First-principles data

isolated neutral Tc–Pt diatomic system, lowest-energy state found, with respect to the isolated atoms by scalar-relativistic PBE0 (remark: not checked against measurements; lacks spin-orbit coupling, which matters here) => interatomic potential energy U(r) at r = 1.8 Å 1.395 eV, interatomic potential energy U(r) at r = 2 Å -2.426 eV, interatomic potential energy U(r) at r = 2.2 Å -3.572 eV
monoclinic ZrO$_{2}$, point defect Vac$_\text{Zr}$, total magnetic moment 1 μB for q = -3 and 0 μB for q = -4 by r2SCAN (remark: one charge is never the lowest (negative U); from an extrapolated curve; such values missed their lab check) => relaxation energy in charge state -3, from the equilibrium geometry of charge state -4 1.16 eV, mean number of phonons emitted (Huang–Rhys factor) on relaxing in charge state -3 from the charge -4 geometry 30
amorphous phase of InGaZnO$_{4}$ (270 K/ps quench), O atom (neighbours Ga at 1.84 Å (which has 4 O), Ga at 1.90 Å (5 O), In at 2.13 Å (4 O); 3.03 Å from the defect) at interstitial H (charge -1; as H on metal; nearest metals In at 1.7 Å, Zn at 3.0 Å, Ga at 3.2 Å, Zn at 3.4 Å and Zn at 3.5 Å) by LAK on r²SCAN geometries (remark: such values missed their lab check; a learned potential made the glass; usually not the lowest form at this charge) => ¹⁷O quadrupolar coupling constant C_Q 6.03 MHz, η$_{Q}$ 0.18
H-adsorbed Ru(0001) (θ = 5.3 H/nm², initially adsorbate-free surface), surface area of 0.76 nm² per cell by r²SCAN+rVV10 => total number of ruptured back bonds in the cell 0.0